| Crystal | Symmetry | System | Theory | Remark | Result |
|---|---|---|---|---|---|
| ZnSe (space group F-43m) doped with 6.9×10²⁰ cm⁻³ Br occupying 3.12% of the Se sublattice | - | neutral dopants in a periodic supercell, undoped r2SCAN lattice parameters, without SOC | r²SCAN | not checked against measurements | number of free electrons per dopant 1 |
| atomic C adlayer on Rh(100) | - | supercell area of 1.16 nm² | r2SCAN+rVV10//rev-vdW-DF2 | - | mean formation energy per adsorbate (12.0 per nm², against CH4(g) and H2(g)) 1.35 eV |
| ordered Mg$_{0.5}$Zn$_{0.5}$O | Pmc2$_{1}$, No. 26 | Li substitutional on Mg, alloy with an ordered atomic arrangement | HSE | a lower state may be missing; the host's gap may be too narrow; not checked against measurements | transition level above valence band (+1/0) 0.50 eV; transition level below conduction band (+1/0) 3.36 eV; transition level above valence band (0/-1) 0.78 eV; transition level below conduction band (0/-1) 3.08 eV |
| intermediate in the aqueous cleavage of the Sn-O bond of Sn(OH)3-OSn(OH)2CH3 (a cluster model of a tin-oxo resist) by HF with H3O⁺ | - | 3 further explicit waters, etchant at 1 mol/L, its parts already together, a path on which the metal first binds the new group; at this point: with the bond whole and a new group other than water on the metal | ωB97M-V/SMD//B3LYP-D4 | - | Sn-O Wiberg bond order (bond to the leaving group) 0.38; intrinsic atomic orbital charge on the central Sn 2.00 e; intrinsic atomic orbital charge on the leaving O -0.86 e; Sn-F Wiberg bond order (new bond) 0.46 |
| (0001) face of beta-Si$_{3}$N$_{4}$ carrying 6.0 NH$_{2}$ sites and 6.0 NH sites per nm² | - | band of the antisymmetric N-H stretch of NH2 bonded to Hf (the higher in wavenumber of 2 such; one mode per cell) at the reacting site after the step N-HfCl2(NH2)* + NH3 → N-HfCl(NH2)2* + HCl (earlier: HfCl4 binds at N-H and loses Cl as HCl, then NH3 replaces the grafted group's Cl with NH2, releasing HCl), 1.5 nm² surface cell | rev-vdW-DF2 | not checked against measurements; the product may have lower forms | infrared intensity (per cell, field normal to the surface) 0.8 km/mol |
| gas-phase ion-pair formation e⁻ + Ge(NMe2)4 → Ge(NMe2)3⁻ + NMe2⁺ (rearranged) + e⁻ | - | - | ωB97M-V//ωB97X-D3(BJ) | not checked against measurements | thermochemical threshold energy at 0 K 7.02 eV |
| BAs (space group F-43m) doped with 5.7×10²⁰ cm⁻³ Si occupying 1.56% of the As sublattice | - | neutral dopants in a periodic supercell, undoped r2SCAN lattice parameters, without SOC | LAK on r2SCAN geometries | the same calculation in HSE06 missed its lab check | optical effective mass (undoped host with as many holes in rigid bands) 0.338 m_e; unscreened plasma energy (undoped host with as many holes in rigid bands) 1.53 eV |
| wurtzite BeO | P6$_{3}$mc, No. 186 | Pb substitutional on Be, best-case growth conditions for incorporation, μ_Pb = 0 eV and μ_Be = -3.46 eV with the elemental standard states as zero | r2SCAN with HSE06 band edges | not converged with the cell's size; not checked against measurements | formation energy with Fermi level at valence band top (charge +1) 3.13 eV; formation energy with Fermi level at valence band top (charge 0) 6.90 eV; formation energy with Fermi level at valence band top (charge -1) 14.97 eV; formation energy with Fermi level at valence band top (charge -2) 23.36 eV; formation energy with Fermi level in mid gap 6.90 eV |
| bare monoclinic ZrO2(001) | - | ordered monolayer of the sulfonic acid C10H5F17O3S (R-SO3H → RSO3* + H*, R = 1H,1H,2H,2H-perfluorodecyl, H* on a surface anion), 3.73 molecules per nm², 1 per cell | rev-vdW-DF2 | this kind of calculation missed its lab check; such changes were mostly too negative; the surface may rebuild to a lower form | change in work function on coating (the step in the vacuum level, with no band bending) 0.77 eV |
| amorphous Zn$_{2}$SiO$_{4}$ with one added Ga atom | - | q = +3 e, Fermi level in mid-gap, arithmetic mean over the global-minimum sites of the cells | HSE06 on r2SCAN geometries | not checked against measurements; a learned potential made the glass | solution energy (against a free Ga atom) -4.84 eV |
| a free-standing (100) film of 6 cation layers cut from polar orthorhombic (Pca21) HfO2 | - | polar axis c, 1×2 cell, bare, doped with 1 Mg for Hf and 1 O vacancy per 51 Å² cell, dopants in the outermost cation layer | r2SCAN on r2SCAN+rVV10 geometries | not checked against measurements; the doped film is only metastable | solution energy (taking up rock-salt MgO and giving off monoclinic HfO2) 0.272 eV per Mg; change on doping in the vacuum-level step (face near the dopants minus far face) -0.01 eV |
| adsorbed NH$_{2}$ on bare Ag(111) | - | associative (non-dissociative) adsorption at 0.87 nm⁻² | vdW-DF2 | the same calculation in r2SCAN+rVV10 missed its lab check | adsorption energy (negative if bound) -1.63 eV |
| free-standing (100) slab of polar orthorhombic (Pca21) HfO$_{2}$ with 6 cation layers | - | P ∥ c, 1 HF(ads) per face, 25 Å² cell | one-shot HSE06 on r2SCAN+rVV10 orbitals and geometries | not checked against measurements; the bare film is only metastable | energy change from the bare film (per HF taken up, negative if favorable) -2.222 eV |
| amorphous InGaZnO4 (cooled at 3 K/ps) | - | Ga atom (bonded to 4 O; to 5 O without the defect; 2.43 Å from the defect) at an O vacancy (charge +2; the missing O was bonded to 2 Ga and 2 Zn; nearest metals Ga at 2.1 Å, Zn at 2.2 Å, Zn at 2.3 Å, Ga at 2.4 Å and In at 3.4 Å) | r²SCAN | such values missed their lab check; a learned potential made the glass; the sign means little, as η is near 1 | quadrupole coupling C_Q of ⁷¹Ga -13.2 MHz; field-gradient asymmetry η 0.90 |
| copper diffusion along the Σ11 (332)[1$\bar{1}$0] symmetric tilt grain boundary in face-centered cubic aluminum | - | - | r²SCAN | this method missed its lab check | energy of the substitutional Cu above the most stable state of Cu there 0.21 eV; energy of the pair of substitutional Cu and a vacancy on Al sites above the most stable state of Cu there 0.51 eV; energy of the Cu interstitial or interstitialcy above the most stable state of Cu there 0.00 eV |
| a Ge dangling bond (backed by three Ge) near the interface of Al2O3 on Ge(001) | - | 0.6 Å into the Ge from interface 2, the lower (001) face of Ge against Al2O3, total charge -1, reaction: Ge-H + H in a bond of the channel → bare Ge + H2 | HISS + transition-state theory with a kT/h prefactor | one path at one site in one model; the bonds that change differ from those named; not checked against measurements | log10 of the zero-point-corrected forward rate per second (at 125 °C) 3.7; log10 of the zero-point-corrected forward rate per second (at 400 °C) 7.7 |
| amorphous GaZnO_x (Ga/Zn = 1/5) | - | O atom (neighbours Ga at 1.82 Å (which has 3 O), Ga at 1.86 Å (4 O), Zn at 1.96 Å (4 O); 3.21 Å from the defect) at an O vacancy holding one H (charge 0; as H on metal; the missing O was bonded to 1 Ga and 2 Zn; nearest metals Zn at 1.8 Å, Zn at 2.1 Å, Zn at 2.7 Å, Ga at 2.7 Å and Zn at 2.8 Å) | HSE06 on r2SCAN geometries | a learned potential made the glass; this form is never the stable one in HSE06 | net s spin on the atom (in its PAW sphere) 0.007 electrons; net p spin on the atom (in its PAW sphere) 0.072 electrons |
| reaction Ni(Me-amd)* + H* → Ni* + HMe-amd* on Ni/Si-terminated NiSi(010) (axes b < a < c) | - | HMe-amd: N,N'-dimethylacetamidine, Me-amd: N,N'-dimethylacetamidinate | optB88-vdW//rev-vdW-DF2 | this method puts whole depositions too far uphill | reaction energy (each species adsorbed separately) 0.25 eV |
| freestanding ZrO$_{2}$ membrane with (111) faces and 6 cation layers, derived from the monoclinic P21/c polymorph | - | Y-doped in the first subsurface cation layer, 2 Y on Zr sites and 1 oxygen vacancy per 49 Å², unpassivated | LDA on r2SCAN+rVV10 geometries | not checked against measurements | solution energy (taking up bixbyite Y2O3 and giving off monoclinic ZrO2) 0.115 eV per Y; change on doping in the vacuum-level step (face near the dopants minus far face) -0.67 eV |
| Mg at an Cu site in a-Cu$_{50}$Zr$_{50}$ | - | average over sites | RPBE on r2SCAN geometries | not checked against measurements; a learned potential made the glass; only 1 site gave a value; sites were chosen for an easy hop of the host's atom | binding energy to a neighbouring Cu vacancy (positive if they attract) 0.43 eV |
| clean Ge(001)-2x1 | - | neutral N atom on Ge's site, 1.28 nm² supercell | r2SCAN+rVV10 | - | mean length of the N atom's bonds to the host (in the top atomic layer) 1.92 Å; mean length of the N atom's bonds to the host (in the second atomic layer) 2.08 Å; mean length of the N atom's bonds to the host (in the third atomic layer (under a dimer row)) 2.06 Å; mean length of the N atom's bonds to the host (in the fourth atomic layer (between the dimer rows)) 2.13 Å; mean length of the N atom's bonds to the host (in the fourth atomic layer (under a dimer row)) 2.08 Å; mean length of the N atom's bonds to the host (in the sixth atomic layer) 2.12 Å |
| In-Ga-Zn oxide (amorphous, 3:1:1 metal atomic ratio) | - | O atom (bonded to 2 In and 1 Ga; 3.52 Å from the defect) at interstitial H (charge -1; as a hydroxyl; nearest metals Zn at 2.3 Å, In at 2.4 Å, In at 2.5 Å, In at 3.0 Å and In at 3.2 Å) | r²SCAN | such values missed their lab check; a learned potential made the glass; it may ionize in a larger cell; metals trap two of the electrons, and in HSE06 such forms are almost never as stable as charge +1 | quadrupole coupling C_Q of ¹⁷O 4.67 MHz; field-gradient asymmetry η 0.57 |
| Ni$_{3}$Si in the amorphous state | - | quenched melt, moments initialised ferromagnetically, frozen lattice, total from two parallel spin currents | PBEsol + Kubo-Greenwood | this method missed its lab check on glasses; spin mixing could raise it; one sample is partly crystalline; a learned potential made the glass | residual resistivity 89.7 μΩ cm |
| amorphous phase of Ga$_{2}$O$_{3}$ | - | reaction Ga-O + H2S → Ga-SH + H-O of one molecule with one Ga-O bond, for one representative 1.88 Å Ga–O bond, attacked Ga coordinated by 4 O, leaving O by 3 Ga, at 123° and 136° to the breaking bond | r2SCAN+rVV10 | a learned potential made the glass | calculated gap of the cell at Γ (before the molecule comes) 2.53 eV |
| the reaction cyclo[CH2CH2CH2CH2CH2CH2CHCH]* → cyclo[CH2CH2CH2CHCH2CH2CHCH]* + H* on Al/Cu-terminated η2-CuAl(001) (axes b < c < a) | - | - | r2SCAN+rVV10//rev-vdW-DF2 | the same calculation in rev-vdW-DF2 missed its lab check | activation barrier from the adsorbed reactant 2.18 eV; energy of the transition state relative to the gas-phase reactant 0.83 eV |
| CH$_{2}$CCHNH* → CH$_{2}$CCHN* + H* on θ-CuAl$_{2}$(101) (Al/Cu-terminated) | - | - | harmonic transition-state theory on optB88-vdW//rev-vdW-DF2 | the same calculation in rev-vdW-DF2 missed its lab check on barriers | log10 of the forward rate constant in s⁻¹ (200 °C) -5.4; log10 of the forward rate constant in s⁻¹ (300 °C) -2.2; log10 of the forward rate constant in s⁻¹ (400 °C) 0.2 |
| β-ZrF4(100) with one added ZrF4 unit | - | reaction Zr* + F* + HBr(g) → ZrBr* + HF(g) at the added Zr atom (originally bonded to 6 F), 1.54 nm² cell | ωB97M-V//r2SCAN+rVV10 | not checked against measurements | reaction energy of the ligand's uptake 0.30 eV |
| amorphous InZnO_x (In/Zn = 5/1) | - | O atom (bonded to 3 In and 1 Zn; 2.78 Å from the defect) at an O vacancy holding one H (charge -1; as H on metal; the missing O was bonded to 3 In; nearest metals In at 1.7 Å, In at 2.0 Å, In at 2.3 Å, In at 2.9 Å and Zn at 3.4 Å) | r²SCAN | such values missed their lab check; a learned potential made the glass; the structure isn't a minimum in HSE06; it may ionize in a larger cell; metals trap two of the electrons, and in HSE06 such forms are almost never as stable as charge +1 | quadrupole coupling C_Q of ¹⁷O 1.67 MHz; field-gradient asymmetry η 0.48 |
| InP (indium phosphide) | F$\bar{4}$3m, No. 216 | periodically ordered alloy containing 1 Cd_In per 8 In lattice sites, neutral In$_{7}$CdP$_{8}$ supercell, space group F$\bar{4}$3m, uniaxial tension along [111], all other stress components relaxed | RPBE | not checked against measurements; earlier instabilities weren't tested | ideal tensile strength (first peak of the true stress) 9.27 GPa; engineering tensile strain at the peak stress 15 %; change in the ideal tensile strength from the pure host's -0.3 % |
| W$_{2}$C (tungsten carbide) | P$\bar{3}$1m, No. 162 | vacancy-mediated migration of Bi, substitutional on the W site, paired with V_W | RPBE on r2SCAN geometries | not checked against measurements; activation energies built on it missed their lab check | migration barrier (within the (001) plane) 4.14 eV; upper bound on the migration barrier (in all three dimensions) 4.80 eV; top of the highest hop in which the guest moves (above the lowest guest-vacancy pair) 4.14 eV |
| heavily carbon-doped InAlP$_{2}$ (P-4m2) with 12.5% indium-site substitution (1.4×10²¹ cm⁻³) | - | ordered alloy host, neutral periodic dopants, undoped r2SCAN lattice kept, Wyckoff site symmetry m, no SOC | HSE06 on r2SCAN geometries | not checked against measurements; another form is close in energy, and other methods may prefer it | shift on doping of the lowest level into which the conduction band edge splits (minority spin) -0.750 eV; spectral weight of the lowest level into which the conduction band edge splits (minority spin) 15 %; shift on doping of the second-lowest level into which the conduction band edge splits (minority spin) 0.053 eV; spectral weight of the second-lowest level into which the conduction band edge splits (minority spin) 45 %; shift on doping of the third-lowest level into which the conduction band edge splits (minority spin) 0.152 eV; spectral weight of the third-lowest level into which the conduction band edge splits (minority spin) 10 % |
| (2×2) reconstruction of clean GaAs(111)B | - | reaction HCl(g) → Cl* + H* (dissociative adsorption) at two atoms of one trimer (bare As and bare As), 1.66 nm² supercell | rev-vdW-DF2//r2SCAN+rVV10 | not checked against measurements | adsorption energy before reaction (negative if bound) -0.31 eV; reaction energy (from the separated reactants to the product) 0.94 eV; reaction energy (from the separated reactants to the product, at the best site found) 0.94 eV |